Computed values

DFT-r2SCAN predicts that MgRh5Zn4 (P4/mmm) has a lattice constant a of 3.006 Å and a lattice constant c of 15.03 Å. DFT-r2SCAN gives MgHfN2 (R-3m) a lattice constant a of 3.173 Å and a lattice constant c of 15.31 Å. DFT-PBEsol predicts that Sn3Ge3Se4Te2 (Cm) has a lattice constant a of 18.13 Å, a lattice constant b of 4.135 Å, a lattice constant c of 8.376 Å, a density of 6.196 g/cm³, a mean distance to the nearest neighbour of 2.772 Å and a β of the conventional cell of 102.2 °. DFT-r2SCAN predicts that a germanium-on-phosphorus substitution (6-fold site) in RbKAuP (Amm2) (1 in 8) has a lattice constant a of 6.387 Å, a lattice constant b of 10.06 Å, a lattice constant c of 7.518 Å, a mean distance from the doped site to its 2 nearest neighbours of 2.485 Å and a change in volume per atom of 1.395 %. DFT-r2SCAN gives a gallium-on-palladium substitution in TaPd (P4/nmm) (1 in 16) a lattice constant a of 3.291 Å, a lattice constant c of 6.055 Å, a mean distance from the doped site to its 14 nearest neighbours of 2.932 Å and a change in volume per atom of 0.020 %. DFT-r2SCAN gives ScCrO4 (I41/amd) a lattice constant a of 6.768 Å, a lattice constant c of 6.069 Å, a density of 3.845 g/cm³, a mean distance to the nearest neighbour of 1.762 Å and a shortest distance between two atoms of 1.687 Å. r2SCAN+D3(BJ) gives HfPt4Se10 (P-3m1) a lattice constant a of 3.727 Å and a lattice constant c of 27.39 Å. DFT-r2SCAN gives In2Ga4P5As (P3m1) a lattice constant a of 3.986 Å and a lattice constant c of 19.60 Å. DFT-r2SCAN gives Ta3W3C2N4 (P3m1) a lattice constant a of 2.922 Å and a lattice constant c of 17.14 Å. rVV10 gives a fluorine-on-sulfur substitution in 1T-VS2 (P-3m1) (25% F) a lattice constant a of 3.261 Å, a lattice constant c of 5.476 Å, a mean distance from the doped site to its 3 nearest neighbours of 2.179 Å and a change in volume per atom of -4.904 %. DFT-r2SCAN gives a titanium-on-tantalum substitution in CrB-type TaB (1 in 14) a lattice constant a of 3.272 Å, a lattice constant b of 8.677 Å, a lattice constant c of 3.149 Å, a mean distance from the doped site to its 7 nearest neighbours of 2.407 Å and a change in volume per atom of -0.486 %. DFT-r2SCAN predicts that a bismuth-on-antimony substitution in BaInSb (Pnma) (1 in 8) has a lattice constant a of 8.465 Å, a lattice constant b of 5.241 Å, a lattice constant c of 10.09 Å, a mean distance from the doped site to its 2 nearest neighbours of 3.031 Å and a change in volume per atom of 0.535 %.